Calculated properties

Task: estimate the r2SCAN result for CrRhIr$_2$ (Amm2).
Answer: ΔE$_f$ -0.18 eV/atom

Q: What does r2SCAN give for La$_2$FeAl (Cm)?
A: The ΔE$_f$ is -0.02 eV/atom.

Q: What does r2SCAN give for La3Si2 (P4/mbm)?
A: The ΔE$_f$ is -0.70 eV/atom.

Q: What does r2SCAN+rVV10 give for RuBi4 (P4/nbm)?
A: The ΔE$_f$ is 0.08 eV/atom.

Q: What does r2SCAN+U+rVV10 give for TlFe2Br6 (C2)?
A: The ΔE$_f$ is -0.70 eV/atom.

Q: What does r2SCAN+rVV10 give for Rb$_2$H$_2$Se (C2/c)?
A: The ΔE$_f$ is -0.78 eV/atom.

Q: What does r2SCAN give for K$_2$U$_3$O$_8$(TeO$_3$)$_2$ (P-1)?
A: The ΔE$_f$ is -2.57 eV/atom.

Q: What does r2SCAN give for CoNiPd$_4$ (Cmmm)?
A: The ΔE$_f$ is -0.02 eV/atom.

Task: estimate the r2SCAN+rVV10 result for Rb$_4$AsH (C2/c).
Answer: ΔE$_f$ -0.32 eV/atom

Q: What does r2SCAN+rVV10 give for C$_{20}$H$_{20}$N$_2$O$_8$ (P-1)?
A: The ΔE$_f$ is -0.36 eV/atom.

Task: estimate the r2SCAN result for Ba$_3$CuGa$_4$ (Pmmn).
Answer: ΔE$_f$ -0.42 eV/atom

Q: What does r2SCAN give for ordered BaMg$_2$In$_{1.5}$Ga$_{0.5}$ (P-4m2)?
A: The ΔE$_f$ is -0.35 eV/atom.